First-principles data

We ran r²SCAN+U on Ta2TiO6 (C2/m, no. 12) and found that its average Bader charge of Ti is 2.10 e, its average Bader charge of Ta is 2.83 e and its average Bader charge of O is -1.29 e.